Calculated properties

1. rhenium chromium oxide (ReCr2O6) (P42/mnm), (100) slab, 4.5 Å film: GGA-PBEsol surface energy per unit area 1.44 J/m2
2. Ir2CoGe4 (C2/m), (001) surface, 11.1 Å film: SevenNet-l3i5 (machine-learned potential) surface energy per unit area 1.00 J/m2
3. barium magnesium bismuth hydride (BaMgBiH) (P4/nmm), (101) slab, 8.4 Å film: r2SCAN+SOC (remark: doubtful: it includes the strain energy of another functional's geometry) surface energy per unit area 0.57 J/m2
4. ordered Mg0.2Cd0.8S(11-20) slab (R3m), 4.1 Å film: GGA-PBEsol surface energy per unit area 0.40 J/m2
5. titanium tin sulfide (TiSnS4) (Imma), (110) slab, 10.0 Å film: WC (remark: doubtful: it includes the strain energy of another functional's geometry) surface energy per unit area 0.32 J/m2
6. zirconium nitride (Zr4N5) (C2/m), (001) slab, 6.8 Å film: PET-MAD-S 1.6 (machine-learned potential) surface energy per unit area 1.43 J/m2
7. intermetallic YRh4Ga2Al(10-10) slab (R-3m), 3.7 Å film: MACE-MPA-0 (machine-learned potential) surface energy per unit area 1.58 J/m2
8. intermetallic Co5Cu(11-20) slab (P-6m2), 7.4 Å film: MEAM (force field) surface energy per unit area 2.02 J/m2
9. Cs3O2S2V(100) slab (Imm2), 13.0 Å film: r²SCAN (remark: doubtful: the cells may differ in a second way, such as a distortion that only some of them made, so their differences needn't come from the stated change) surface energy per unit area 0.00 J/m2
10. L10 FeNi(110) slab, 7.0 Å film: MEAM (force field) surface energy per unit area 2.09 J/m2
11. barium copper selenide (BaCu2Se2) (P-3m1), (11-20) slab, 6.3 Å film: GGA-PBEsol surface energy per unit area 0.32 J/m2
12. Cl2FrI(10-10) slab (R-3m), 10.9 Å film: GGA-PBEsol surface energy per unit area 0.11 J/m2